## NiIn₃(0 0 1) (space group I4/mmm), spin polarisation off
RPBE results
work function Φ: 3.66 eV